* barium gold nitride (Ba₇Au₂N₂) (C2/m, #12), recoil-free γ-ray resonance absorption by gold-197: r²SCAN quadrupole splitting (QS) at the Au site -0.94 mm/s, EFG tensor eigenvalue V_zz for Au -8.83 ×10²¹ V/m², asymmetry parameter η of the Au EFG tensor 0.12
* Mg3Ir2Al (Fd-3m), 193Ir Mössbauer spectrum: r²SCAN quadrupole splitting (QS) at the Ir site -2.13 mm/s, EFG tensor eigenvalue V_zz for Ir -13.8 ×10²¹ V/m², asymmetry parameter η of the Ir EFG tensor 0.00